First-principles data

crystal	space group	functional	mixing energy relative to La$_2$Ru$_3$Ni and La$_2$Ir$_3$Ni in the R$\bar{3}$m structure [meV/atom]
monoclinic NiRuIr$_2$La$_2$	C2/m	r²SCAN	5.629